formula; system; functional; remark; equilibrium defect charge state for EF at the monoclinic ZrO2 VBM [e]; stable q for EF = CBM of monoclinic ZrO2 [e]
O vacancy in the near-interface region of crystalline monoclinic ZrO2(001) on amorphous SiO2; 1.9 Å into the amorphous SiO2 from interface 2, at a site bonded to 2 Si; TASK; "one site in one model; shallow levels aren't counted"; 2; 0.00